{"formula": "Sr₂Pt₃AuGa₄", "sg": "P4̄m2", "xc": "mBEEF", "electronic density of states near the Fermi level (within about 0.2 eV) [states/eV per atom]": 0.456}
{"formula": "ordered Hf₁.₅Ti₂.₅Zn", "sg": "Amm2", "xc": "GGA-PBEsol", "electronic density of states near the Fermi level (within about 0.2 eV) [states/eV per atom]": 1.187}
{"formula": "Sr₂RhCdN", "sg": "P4/mmm", "case": "-1% uniaxial strain parallel to [001]", "xc": "GGA-PBEsol", "electronic density of states near the Fermi level (within about 0.2 eV) [states/eV per atom]": 0.395, "strain energy per atom [meV/atom]": 1.858, "σ (uniaxial, tension positive) [GPa]": -2.480}
{"formula": "CeCO", "sg": "C2/m", "xc": "optPBE-vdW", "electronic density of states near the Fermi level (within about 0.2 eV) [states/eV per atom]": 2.280}